Calculated properties

amorphous InGaZnO4, O atom (bonded to 1 In, 1 Ga and 1 Zn; 3.91 Å from the defect) at interstitial H (charge -1; as H on metal; nearest metals In at 1.9 Å, Zn at 2.1 Å, Ga at 2.1 Å, Zn at 2.3 Å and In at 3.1 Å)
functional: HSE06 on r2SCAN geometries
remark: such values missed their lab check; a learned potential made the glass; usually not the lowest form at this charge
quadrupole coupling C_Q of ¹⁷O: 5.95 MHz

amorphous multicomponent oxide with In, Ga and Zn cations in a mole ratio of 4:1:1, O atom (bonded to 3 In and 1 Zn; 2.57 Å from the defect) at interstitial H (charge -1; as H on metal; nearest metals In at 1.8 Å, In at 2.0 Å, In at 2.9 Å, In at 3.0 Å and Ga at 3.0 Å)
functional: DFT-r2SCAN
remark: such values missed their lab check; a learned potential made the glass; usually not the lowest form at this charge
quadrupole coupling C_Q of ¹⁷O: 2.80 MHz
field-gradient asymmetry η: 0.82